Task: estimate the hybrid DFT (HSE06) result for interstitial H near the interface of Al2O3 on In-terminated InAs(001) (7.1 Å into the InAs from interface 1, the upper cation-terminated (001) face of InAs against Al2O3, bonded to 1 As at charge +1, bonded to 1 In at charge -1) (remark: one site in one model; one charge is only metastable; its depth differs with its charge; this method missed its lab check; includes rebonding).
Answer: mass-weighted displacement ΔQ between the charge states (0/-1) 10.3 amu^½ Å